Ga2TiMg (P4/mmm) / r2SCAN / bulk modulus: 94 GPa
ScSiTe3 (P-31m) / r2SCAN+D3(BJ) / bulk modulus: 26 GPa
AlIn3ScN5 (R3m) / SevenNet-0 (machine-learned potential) / bulk modulus: 130 GPa
Pt3Mo (R-3m) / MACE-MPA-0 (machine-learned potential) / bulk modulus: 258 GPa
Pb3GeO (Pm-3m) / PBEsol / bulk modulus: 63 GPa
HgCuGe2P3As (P1) / PET-OMat-S (machine-learned potential) / bulk modulus: 69 GPa
Cd2Zr5C3 (R-3m) / r2SCAN / bulk modulus: 123 GPa
SrCuZnAs2 (F222), F222 order / PET-OMAD-S (machine-learned potential) / bulk modulus: 62 GPa
Al2InAs3 (Cc) / MACE-MPA-0+D3(BJ) (machine-learned potential) / bulk modulus: 77 GPa
HfZrIr2Co2Tl2 (P-4m2) / r2SCAN / bulk modulus: 169 GPa
Sr4Ni3As (Pmm2) / PBEsol / bulk modulus: 38 GPa
RuIr7 (Fm-3m) / GFN1-xTB (tight binding) / bulk modulus: 210 GPa
Ni3MnS4 (P-43m) / r2SCAN / bulk modulus: 75 GPa
WHf2Si2Ge (Cmmm) / PET-MAD-S 1.6 (machine-learned potential) / bulk modulus: 149 GPa
WTa3B4 (P-1) / MACE-MPA-0 (machine-learned potential) / bulk modulus: 361 GPa
Zr3NbCN3 (P4/mmm) / PBEsol / bulk modulus: 278 GPa
Cu9IrAg2Ni3 (Cm) / PET-OMat-S (machine-learned potential) / bulk modulus: 151 GPa
HgMg2S2Te (Imm2), on the lattice of Cd2HgS2Te / PBEsol / bulk modulus: 39 GPa
In2Ti6C (Fm-3m) / MACE-MPA-0 (machine-learned potential) / bulk modulus: 109 GPa
Ni3CoFe (R3m) / PET-OMat-S (machine-learned potential) / bulk modulus: 173 GPa
Cu2PtMn (P4/mmm) / r2SCAN / bulk modulus: 171 GPa
YAgCuCd (F-43m) / MACE-MPA-0 (machine-learned potential) / bulk modulus: 68 GPa
Cd4Co3Fe (P4/mmm) / SevenNet-l3i5 (machine-learned potential) (remark: doubtful: it relaxed to a cell whose proportions differ from the given one's by over 8%) / bulk modulus: 129 GPa
AlIn3O (Pm-3m), on the lattice of Sc3AlO / MACE-MPA-0 (machine-learned potential) / bulk modulus: 30 GPa